First-principles data

the study of adsorption in HSE06+D4 (starting from r²SCAN's structures) run on wurtzite BAs (P63mc), (10-10) surface, slab: large finished: ΔE_ads(CO) at the HSE06-D4 level = -1.39 eV
r²SCAN run on O7 Pm2 Zr2(110) surface (Ama2) finished: specific surface energy = 0.87 J m⁻²
r²SCAN run on Be1 Mn16 Nb15 (Fm-3m) finished: magnetization M = 0.00 μ_B/atom
r²SCAN run on Ag1 Au1 O4 Y2 (P-6m2) finished: volume per atom = 16.5 Å³ per atom
r²SCAN run on Al1 P5 Ru1 Si2 (P1) finished: theoretical density = 3.68 g cm⁻³, cohesive energy Ec = 4.44 eV/atom
HSE06 run on N3 W1 Y1 (Pnma) finished: heat of formation = -1.06 eV/atom
HSE06 run on ordered AgAlTe0.5S1.5 (C2) finished: volume per atom = 23.5 Å³ per atom
r²SCAN run on FeCo4Ga (C2/m) finished: heat of formation = -0.11 eV/atom
r²SCAN+rVV10 run on F5 H2 K3 Mn2 (Immm) finished: magnetization M = 0.00 μ_B/atom
r²SCAN+rVV10 run on Bi6 Pb3 Sr3 Te16(0001) surface (R-3m) finished: E_vac − EF = 5.90 eV
r²SCAN run on Cr1 Si1 Tb1 (P-62m) finished: volume per atom = 19.8 Å³ per atom
r²SCAN run on BeAl2SiO6 (Pna21) finished: incompressibility = 249 GPa
r²SCAN+rVV10 run on As15 Cd7 Mo1 Se1(10-2) surface (P1) (remark: perhaps lowered by a distortion) finished: specific surface energy = 0.55 J m⁻²
r²SCAN run on Au2 Ir2 Ti3 (I4/mmm) finished: shear modulus G = 68 GPa, modulus of elasticity in tension = 181 GPa
r²SCAN run on As1 Ga1 Hf2 S2(001) surface (P-4m2) (remark: on (001), nearest to Hf and S) finished: r²SCAN barrier height Eb for dissociative chemisorption of gaseous H2 = 1.51 eV, DFT-r2SCAN transition-state energy for bond cleavage in H2 = 1.51 eV, H2 dissociated-state energy with the fragments next to each other (r2SCAN meta-GGA) = 1.28 eV
r²SCAN run on CsAlTiO4 (Pna21) finished: heat of formation = -3.07 eV/atom
DD-RSH-CAM with spin-orbit coupling run on Al2 Cu1 N4 P1 (Pmn21) finished: calculated DD-RSH-CAM minimum direct gap minus fundamental gap = 0.25 eV
r²SCAN+rVV10 run on Hg3 La2 Na2 (I4/mmm) finished: heat of formation = -0.40 eV/atom
HSE06 run on titanium dioxide (Pbcn) finished: calculated band gap = 3.90 eV [measured: TiO2 (anatase, I41/amd): band gap 3.2 eV (bulk)]
r²SCAN+rVV10 run on Cs3 Ta1 Te4(010) surface (Pnma) finished: IP = 3.87 eV
r²SCAN+U run on Li2FeAlO4 (Pc) finished: theoretical density = 3.15 g cm⁻³, energy relative to competing phases = 34 meV per atom
r²SCAN run on Al1 Co3 Zr2(20-23) surface (P63/mmc) finished: specific surface energy = 2.15 J m⁻²
r²SCAN run on Si3 Ti3 V2(11-22) surface (P63/mcm) finished: E_vac − EF = 4.11 eV
r²SCAN run on Ca3 N6 Si2 Sr2(11-2) surface (C2/m) finished: specific surface energy = 1.01 J m⁻²
r²SCAN run on M-type LuTaO4 (C2/c) finished: theoretical density = 9.82 g cm⁻³, energy relative to competing phases = -60 meV per atom, cohesive energy Ec = 7.46 eV/atom [measured: LuTaO4 (phase not stated): density 9.75 g/cm³]
r²SCAN run on Ga2 Ge1 La6(11-20) surface (P-62m) finished: specific surface energy = 0.85 J m⁻²
r²SCAN run on W18C19 (P-6) finished: shear modulus G = 250 GPa, modulus of elasticity in tension = 607 GPa
r²SCAN run on Cu17 S8(110) surface (P2) finished: specific surface energy = 0.28 J m⁻²
r²SCAN+rVV10 run on ordered LiMg0.5Zn0.5P (I-42d) finished: shear modulus G = 51 GPa, modulus of elasticity in tension = 120 GPa
r²SCAN run on O12 Sr1 Ti4 Zn3 (Im-3) finished: heat of formation = -2.81 eV/atom
r²SCAN+rVV10 run on AgZnInSe3 (Cm), (112) surface finished: specific surface energy = 0.49 J m⁻²
r²SCAN run on Ba2 Mg1 O9 Sr1 Ta2(11-20) surface (P63/mmc) finished: specific surface energy = 1.05 J m⁻²